DFT results

Q: What does GGA-PBE give for a neutral Li interstitial in wurtzite AlN in P63mc (36-atom cell, Al-rich)?
A: The formation energy E_f is 4.0 eV.

Q: What does GGA-PBE give for a neutral Cr-on-W antisite defect (Cr_W) (next to 1 C and 4 N) in W2Cr2CN in P4mm (vs. pure elements, 24 atoms/cell)?
A: The formation energy E_f is -0.4 eV.